DFT results

When rhombohedral Ag$_3$NbS$_3$Se in R3m, rhombohedral is calculated with PET-OMat-S (machine-learned potential), the ΔE$_f$ is -0.5 eV atom⁻¹.
When monoclinic Hf$_5$S$_4$Se$_6$ in C2/m, monoclinic is calculated with TPSS (remark: doubtful: it includes the strain energy of another functional's geometry), the ΔE$_f$ is -1.5 eV atom⁻¹.
We ran MACE-MPA-0+D3(BJ) (machine-learned potential) on monoclinic indium tantalum niobium oxide (In$_2$TaNbO$_8$) in P2, monoclinic and found that its ΔE$_f$ is -2.5 eV atom⁻¹.
When Ca3Ga3Si2TaO14 in P321 is calculated with r2SCAN, the ΔE$_f$ is -2.9 eV atom⁻¹.